Simulation summary

Cs2CaMg2S4 (#12) by DD-RSH-CAM -> computed bandgap energy 4.96 eV
Rb2LiAlF6 (#164), (11-20)-plane biaxial strain: -3%, cell clamped out of plane by HSE06 -> computed bandgap energy 9.53 eV